{"compound": "Tm₂Ru₂Sn(010) slab", "space_group": "Fdd2, #43", "method": "RPBE", "adsorption energy of N by RPBE [eV]": -0.47}